First-principles data

At the MACE-MPA-0 (machine-learned potential) level, MnNi$_5$Fe$_2$ (I4/mmm) (biaxially strained by -2% in the (001) plane) shows a strain energy per atom of 8.273 meV/atom and a half-trace of the in-plane stress tensor (compression negative) of -6.016 GPa.
At the LDA level, Ba2ZrS2Te2 (I4/mmm) (remark: doubtful: it includes the strain energy of another functional's geometry) shows a formation enthalpy of -1.81 eV per atom.
At the HSE06 level, In$_4$GaP$_2$As$_3$ (Cm) shows a calculated bandgap of 0.76 eV.
According to PBEsol, ZrTiN2 (C2) has a V/N of 10.6 A^3/atom.
At the LDA level, MgSbTe$_2$Br (C2/m) shows a direction-averaged hole mass m$_h$ (harmonic mean) of 0.415 m_0.
According to r²SCAN, MnCo$_2$Ni (I$\bar{4}$m2) (constrained to the WCo$_2$Ni lattice) has a magnetic moment of 1.97 μ_B/atom.
At the PET-OMat-S (machine-learned potential) level, Fe$_6$Co$_2$MnNi (P4mm) (ordered P4mm structure with 14% unlike-atom pairs) shows a relative energy vs. the P4mm ordering with 0% heteroatomic pairs of 2.624 meV/atom.
At the SCAN+rVV10 level, Hg3ZnTe4 (Pc) (remark: doubtful: it includes the strain energy of another functional's geometry) shows an energy relative to the I$\bar{4}$2m ordering of 2.960 meV/atom.
According to PET-OMat-S (machine-learned potential), CsNa$_2$Bi (Fm$\bar{3}$m) (remark: without LO-TO splitting) has an ω$_{max}$(Γ) of 117 cm-1.
According to PET-OMat-S (machine-learned potential), Mn$_6$Te$_5$S (R3) (uniaxially strained by -0.8% along [11$\bar{2}$0]) has a V/N of 22.0 A^3/atom.
At the AM05 level, Co3Pt2Pd2Ni (P-4m2) shows a mean density of states in a window of roughly ±0.2 eV centred on E$_F$ of 1.373 states/eV per atom, a spin polarization near the Fermi level of -70.38 % and a largest on-site spin moment of 1.929 μ_B.
According to r²SCAN, WSi (P4/nmm) has a bulk modulus B of 256 GPa.
According to r2SCAN-L, Ca$_2$Sn$_3$O$_8$ (C2/m) has a V/N of 14.0 A^3/atom.
At the MACE-MPA-0 (machine-learned potential) level, SrZnSi (P-6m2) (on the lattice of LaZnSi) shows a G$_{VRH}$ of 37.39 GPa, a Hill-averaged Young's modulus of 93.31 GPa, an elastic tensor component C$_{11}$ of 131.4 GPa, an elastic tensor component C$_{12}$ of 33.63 GPa, an elastic tensor component C$_{13}$ of 39.00 GPa and an elastic tensor component C$_{33}$ of 80.86 GPa.
At the SevenNet-l3i5 (machine-learned potential) level, Cu$_4$SnSb (P4mm) (remark: without LO-TO splitting) shows an ω$_{max}$(Γ) of 179 cm-1.
At the SOGGA level, Cr$_7$Pb (I4/mmm) (remark: doubtful) shows a magnetic moment of 0.24 μ_B/atom.